Computed values

compound; symmetry; case; theory; V/N [Å3/atom]
N; No. 194; -2% biaxial strain in the (0001) plane; LDA; 17.1